At the HSE06+SOC level, In0.4375Al0.5625P/AlAs on GaAs(001) shows a conduction-band offset (AlAs minus In0.4375Al0.5625P) of -0.023 eV.

At the HSE06+SOC level, the junction between In0.3125Ga0.6875As0.375Sb0.625 and In0.8125Ga0.1875As0.375Sb0.625, pseudomorphic on AlSb(110) shows a conduction-band offset (In0.8125Ga0.1875As0.375Sb0.625 minus In0.3125Ga0.6875As0.375Sb0.625) of 0.069 eV and a calculated energy gap of In0.8125Ga0.1875As0.375Sb0.625 of 0.121 eV.